formula	functional	result
free-standing 2H-MoS₂ monolayer containing Co_Mo beside V_S	DFT-HSE06	ground-state charge for electron chemical potential at midgap 0.00 e; highest thermodynamically stable charge state 1 e; lowest thermodynamically stable charge state -1 e
substrate-free 1L 2H-WS₂ with one P adatom	rev-vdW-DF2	ground-state charge for electron chemical potential at midgap 0.00 e
Se_W in free-standing monolayer 2H-WSe₂ under 2% biaxial tensile strain	r2SCAN+rVV10	ground-state charge for electron chemical potential at midgap 0.00 e
B-for-N substitution in a suspended h-BN monolayer	r2SCAN+rVV10	ground-state charge for electron chemical potential at midgap 0.00 e